Mg2CdSn3O6 (P1), N-for-O substitution (NO) (site 2 of 3), 1 of 12 replaced
functional: HSE06+D3(BJ)
theoretical maximum gap around the Fermi energy: 1.240 eV
theoretical energy gap between occupied and unoccupied states: 0.706 eV
cell spin magnetic moment: 1 μB
maximum site-projected spin moment: 0.334 μB

ζ-Cu10Sn3 (P63/m), Bi-for-Sn substitution (BiSn), 1 of 6 replaced
functional: PBEsol
substitutional energy: 1.07 eV

V4W5 (C2/m), (001) surface, 19.5 Å film
functional: PBEsol
vacuum work function: 3.70 eV

ZrCuSn (P-6m2), (11-20) slab, slab thickness = 4.4 Å
functional: r2SCAN
γ_surf: 1.43 J/m^2

V2Ir3Al (P4/mmm), (110) slab, slab thickness = 3.9 Å
functional: r2SCAN
mean nearest-neighbour (NN) spacing: 2.466 Å
film thickness measured between the outermost atomic centers: 2.336 Å
shortest interatomic distance: 2.417 Å

LaNiO3 (R-3c)
functional: r2SCAN
near-Fermi-level density of states (DOS, window half-width ≈ 0.4 eV): 0.117 states/eV per atom
spin polarization near the Fermi level: 90.69 %
maximum site-projected spin moment: 1.008 μB

LaRhSi2 (P21/m)
functional: r2SCAN
theoretical band-gap energy: 0.00 eV
lab value: LaRhSi2 (oC16 (CeNiSi2 type), Cmcm): band gap 0 eV (a metal, no gap)

YZrP2 (R-3m), (10-10) slab, slab thickness = 7.7 Å
functional: HSE06
near-Fermi-level density of states (DOS, window half-width ≈ 0.2 eV): 0.518 states/eV per atom